Simulation summary

* CuAu-I In0.5Al0.5As: GW (G0W0@r²SCAN) theoretical band gap 1.72 eV